Simulation summary

Q: What does PBEsol on HSE06 geometries give for Sn on Ge's site next to interstitial H in diamond-cubic Ge [Fd-3m] (at the measured lattice, charge 0, spin 1/2, about C3v symmetry, nucleus: Ge with 4 Ge at 2.45 Å, 4.11 Å from the atom with the most spin, mean of 3 alike) (remark: this charge is never the stable one; not a gapped ground state in this method; sensitive to the k-mesh; rough, as it's sensitive to the k-mesh; the isotropic part lacks core polarization)?
A: The ⁷³Ge isotropic HF parameter a is -2.96 MHz and the ⁷³Ge anisotropic hf coupling A_aniso (A∥ = A_iso + 2A_aniso) is -0.24 MHz.